{"formula": "Ni5SnSi", "sg": "P4/mmm", "xc": "r²SCAN", "optical absorption per unit volume of a small spherical particle in water between 400 and 700 nm [μm²/μm³]": 22, "optical absorption per unit volume of a small spherical particle in water between 700 and 1350 nm [μm²/μm³]": 3.7}
{"formula": "SrCu6Al", "sg": "Immm", "xc": "r²SCAN", "optical absorption per unit volume of a small spherical particle in water between 400 and 700 nm [μm²/μm³]": 29, "optical absorption per unit volume of a small spherical particle in water between 700 and 1350 nm [μm²/μm³]": 3.1}
{"formula": "Ir2GeSb", "sg": "Pmc21", "xc": "r²SCAN", "optical absorption per unit volume of a small spherical particle in water between 400 and 700 nm [μm²/μm³]": 9.5, "optical absorption per unit volume of a small spherical particle in water between 700 and 1350 nm [μm²/μm³]": 3.1}
{"formula": "CaRh2IrC", "sg": "P4/mmm", "xc": "r²SCAN", "optical absorption per unit volume of a small spherical particle in water between 400 and 700 nm [μm²/μm³]": 15, "optical absorption per unit volume of a small spherical particle in water between 700 and 1350 nm [μm²/μm³]": 4.8}
{"formula": "Cu2AuAl", "sg": "I4/mmm", "xc": "r²SCAN", "optical absorption per unit volume of a small spherical particle in water between 400 and 700 nm [μm²/μm³]": 19, "optical absorption per unit volume of a small spherical particle in water between 700 and 1350 nm [μm²/μm³]": 3.5}
{"formula": "ordered Ba0.5Ca0.5AgAu", "sg": "P-3m1", "xc": "r²SCAN", "optical absorption per unit volume of a small spherical particle in water between 400 and 700 nm [μm²/μm³]": 35, "optical absorption per unit volume of a small spherical particle in water between 700 and 1350 nm [μm²/μm³]": 8.1}
{"formula": "NiPd2Sn4", "sg": "R-3m", "xc": "r²SCAN", "optical absorption per unit volume of a small spherical particle in water between 400 and 700 nm [μm²/μm³]": 13, "optical absorption per unit volume of a small spherical particle in water between 700 and 1350 nm [μm²/μm³]": 4.8}
{"formula": "MgAg9Al2", "sg": "P4/mmm", "xc": "r²SCAN", "optical absorption per unit volume of a small spherical particle in water between 400 and 700 nm [μm²/μm³]": 27, "optical absorption per unit volume of a small spherical particle in water between 700 and 1350 nm [μm²/μm³]": 1.2}